The band of the Hf-O stretch of OH bonded to Hf (mixed with the motion of the slab's own bonds; the higher in wavenumber of 2 such; one mode per cell) at the reacting site before the step O-H* + O-Hf(OH)3* → (O)2Hf(OH)2* + H2O (earlier: HfCl4 binds at O-H and loses Cl as HCl, then H2O replaces the grafted group's Cl with OH, releasing HCl (three times)) on amorphous SiO$_2$ surface with 4.1 OH groups per nm² (1.5 nm² cell) was studied in rev-vdW-DF2 (remark: one small patch, and a learned potential made the glass), where its average length of the bonds undergoing the stretching vibration equals 1.927 Å.